DFT results

Sc4ZrSb5 [Immm] by r²SCAN+rVV10 -> intraband plasma frequency 2.98 eV, √⟨v_F²⟩ 5.83 ×10⁵ m/s, ρ_0λ product 33.3 ×10⁻¹⁶ Ω m², lowest plasma frequency ω_p 2.36 eV, maximum Drude plasma frequency 3.36 eV, product of bulk resistivity and mean free path (ρ_0λ) along the optimal axis 26.9 ×10⁻¹⁶ Ω m²
Ti2Co3Ge [P63/mmc] by DFT (r2SCAN) -> intraband plasma frequency 2.87 eV, √⟨v_F²⟩ 2.10 ×10⁵ m/s, ρ_0λ product 13.6 ×10⁻¹⁶ Ω m², lowest plasma frequency ω_p 2.55 eV, maximum Drude plasma frequency 3.42 eV, product of bulk resistivity and mean free path (ρ_0λ) along the optimal axis 9.90 ×10⁻¹⁶ Ω m²